DFT results

cubic ZrTi3N4(1 0 0) slab [#221] | r2SCAN | surface formation energy 1.45 J/m^2
trigonal Li2Mg3BiSbTe [#156] | r2SCAN+rVV10 | magnetic moment per atom 0.00 μ_B/atom
tetragonal FeNi2Au [#139] | r2SCAN (remark: the magnetic order is undecided) | magnetic moment per atom 1.11 μ_B/atom
rhombohedral Zn2AuInO4 [#160] | r2SCAN | Young modulus 106 GPa
orthorhombic Sr2MoOS3 [#29] | r2SCAN | magnetic moment per atom 0.00 μ_B/atom
chalcopyrite ZnGeSb2 [#122], start: HSE06 | G0W0 from HSE06 with spin-orbit coupling | energy margin of the class assignment at the G0W0 level 0.44 eV | E_inv (G0W0, negative for inverted bands) 0.44 eV
CuNiF7 [Imma] | HSE06 | calculated bandgap energy 1.86 eV
orthorhombic YFeAl2 [#63] | r2SCAN | density 4.47 g/cm³ | decomposition energy (negative if stable) 105 meV/atom | cohesive energy Ec 4.32 eV per atom | total density of states (TDOS) at EF 0.55 per eV per atom
orthorhombic Co2IrB [#63] | r2SCAN | bulk modulus B0 267 GPa
triclinic Fe4Al2GeSi [#1], double counting: fixed, bands: pbesol, kelvin: 600 | PBEsol+DMFT at 600 K with a fixed double counting | minimum of the magnetic-ion character at the VBM and at the CBM (DMFT, 0 if gapless or if the gap is set by a wide band) 0.00 %
tetragonal Ba2LaNb5O15 [#127] | r2SCAN | E_form -3.16 eV per atom
monoclinic CaMgBe4P4 [#10] | r2SCAN | density 2.46 g/cm³ | decomposition energy (negative if stable) 9 meV/atom | cohesive energy Ec 3.96 eV per atom